| Crystal | System | Method | Remark | Result |
|---|---|---|---|---|
| the reaction Ir(CH3C(O)CHC(CH2)O)* → Ir* + CH3C(O)CHC(CH2)O* on Ir(100) | - | harmonic transition-state theory on r2SCAN+rVV10//rev-vdW-DF2 | the same calculation in rev-vdW-DF2 missed its lab check on barriers; the barrier may be too low, as DFT didn't follow the whole path | base-10 logarithm of the forward reaction rate constant in s⁻¹ at 200 °C 5.0; base-10 logarithm of the forward reaction rate constant in s⁻¹ at 300 °C 6.3; base-10 logarithm of the forward reaction rate constant in s⁻¹ at 400 °C 7.3; log10 of the backward rate constant in site⁻¹ s⁻¹ at 300 °C and unit coverages 7.4 |
| decomposition of surface-bound HCHO to surface-bound HCO and H on Mo(110) with 6.2 coadsorbed Br atoms per nm² | simulation cell of 1.12 nm² in the surface plane | harmonic transition-state theory on RPBE//rev-vdW-DF2 | - | base-10 logarithm of the forward reaction rate constant in s⁻¹ at 200 °C 10.6; base-10 logarithm of the forward reaction rate constant in s⁻¹ at 300 °C 11.1; base-10 logarithm of the forward reaction rate constant in s⁻¹ at 400 °C 11.4; log10 of the backward rate constant in site⁻¹ s⁻¹ at 300 °C and unit coverages 5.0 |
| CH₂OH* → CHOH* + H* on Rh(100) | - | harmonic transition-state theory on rev-vdW-DF2 | this method missed its lab check on barriers | base-10 logarithm of the forward reaction rate constant in s⁻¹ at 200 °C 11.9; base-10 logarithm of the forward reaction rate constant in s⁻¹ at 300 °C 12.1; base-10 logarithm of the forward reaction rate constant in s⁻¹ at 400 °C 12.3; log10 of the backward rate constant in site⁻¹ s⁻¹ at 300 °C and unit coverages 7.3 |
| elementary step Al(Me-amd)(C₂H₅)₂* → Al(C₂H₅)₂* + Me-amd* on the Al-terminated Ni₂Al₃(101̄1) surface | Me-amd: N,N'-dimethylacetamidinate | harmonic transition-state theory on rev-vdW-DF2 | this method missed its lab check on barriers | base-10 logarithm of the forward reaction rate constant in s⁻¹ at 200 °C 4.7; base-10 logarithm of the forward reaction rate constant in s⁻¹ at 300 °C 6.3; base-10 logarithm of the forward reaction rate constant in s⁻¹ at 400 °C 7.5; log10 of the backward rate constant in site⁻¹ s⁻¹ at 300 °C and unit coverages 2.3; log10 of the reactive sticking coefficient at 300 °C 0.0 |